{"formula": "trigonal RuZrNi2Cl12", "sg": "P312", "xc": "r²SCAN+U+rVV10", "formation energy [eV/atom]": -1.25}
{"formula": "InTi3N3", "sg": "P4/nmm", "xc": "r²SCAN+rVV10", "formation energy [eV/atom]": -1.64}
{"formula": "triclinic MoCuTe2S6", "sg": "P-1", "xc": "r²SCAN+rVV10", "formation energy [eV/atom]": -0.30}
{"formula": "LiHoCdP2", "sg": "P2/m", "xc": "r2SCAN", "formation energy [eV/atom]": -1.04}
{"formula": "monoclinic TiZr2O6", "sg": "P2_1/c", "xc": "r2SCAN", "formation energy [eV/atom]": -3.57}
{"formula": "monoclinic Hf2ZnCu4AgCs4F24", "sg": "C2/m", "xc": "r²SCAN+U", "formation energy [eV/atom]": -2.81}
{"formula": "hexagonal CuVSi2", "sg": "P6_3/mmc", "xc": "r2SCAN", "formation energy [eV/atom]": -0.01}
{"formula": "monoclinic V2GaInO6", "sg": "P2_1", "xc": "r²SCAN+U", "formation energy [eV/atom]": -2.26}
{"formula": "Al2RhO5", "sg": "Pnnm", "xc": "r2SCAN", "formation energy [eV/atom]": -2.30}
{"formula": "monoclinic HfFeNS2", "sg": "C2/m", "xc": "r²SCAN+rVV10", "formation energy [eV/atom]": -1.21}
{"formula": "monoclinic IrBiYSe5", "sg": "C2/m", "xc": "r²SCAN+rVV10", "formation energy [eV/atom]": -0.84}
{"formula": "rhombohedral CuCo2Y", "sg": "R-3m", "xc": "PBEsol", "formation energy [eV/atom]": -0.17}
{"formula": "orthorhombic MgCs2Ge4", "sg": "Cmcm", "xc": "r2SCAN", "formation energy [eV/atom]": -0.23}
{"formula": "orthorhombic zirconium tetrafluoride (ZrF4)", "sg": "Cmcm", "case": "spin polarisation off", "expt.": "ZrF4 (β, monoclinic, C2/c): formation enthalpy -456.8 kcal/mol (single crystal, 298.15 K)", "xc": "r²SCAN+rVV10", "formation energy [eV/atom]": -3.97}
{"formula": "orthorhombic BiLi5O", "sg": "P2_12_12_1", "xc": "r2SCAN", "formation energy [eV/atom]": -1.19}
{"formula": "monoclinic TaZn2Y2N5", "sg": "Cm", "xc": "r2SCAN", "formation energy [eV/atom]": -1.13}
{"formula": "monoclinic Sn2AlSe5F", "sg": "P2/m", "xc": "r²SCAN+rVV10", "formation energy [eV/atom]": -1.03}
{"formula": "monoclinic Zn3La2P4", "sg": "P2_1/m", "xc": "r²SCAN+rVV10", "formation energy [eV/atom]": -0.97}
{"formula": "monoclinic Zn3Sb2P4", "sg": "P2_1/c", "xc": "r²SCAN+rVV10", "formation energy [eV/atom]": -0.17}
{"formula": "ZrFeCo4Al2", "sg": "P4/mmm", "xc": "r2SCAN", "formation energy [eV/atom]": -0.40}
{"formula": "TlSbSeS", "sg": "P21/m", "xc": "vdW-DF-cx", "formation energy [eV/atom]": -0.33}
{"formula": "tetragonal Cr2InBS6", "sg": "P4_2/nnm", "xc": "r²SCAN+rVV10", "formation energy [eV/atom]": -0.58}
{"formula": "orthorhombic Ga2HgS2", "sg": "Pnnm", "xc": "r²SCAN+rVV10", "formation energy [eV/atom]": -0.60}
{"formula": "rhombohedral KSb5O12", "sg": "R3m", "xc": "r2SCAN", "formation energy [eV/atom]": -1.53}
{"formula": "orthorhombic CuGe3", "sg": "Cmcm", "xc": "r2SCAN", "formation energy [eV/atom]": 0.32}
{"formula": "rhombohedral Os2MgO6", "sg": "R3", "xc": "HSE06", "formation energy [eV/atom]": -1.29}
{"formula": "tetragonal BiNiY", "sg": "P4/nmm", "xc": "r2SCAN", "formation energy [eV/atom]": -0.60}
{"formula": "Sr3LaMo3O12", "sg": "P-1", "xc": "r²SCAN+U", "formation energy [eV/atom]": -2.78}
{"formula": "monoclinic PdFeTe2", "sg": "Pc", "xc": "r2SCAN", "formation energy [eV/atom]": -0.14}
{"formula": "Mn5CP2", "sg": "Pnma", "case": "no spin", "xc": "r²SCAN+rVV10", "formation energy [eV/atom]": -0.05}
{"formula": "orthorhombic Zr2GeO2", "sg": "Pmma", "xc": "r2SCAN", "formation energy [eV/atom]": -2.54}
{"formula": "BaSiN2", "sg": "Cmce", "xc": "r2SCAN", "formation energy [eV/atom]": -1.37}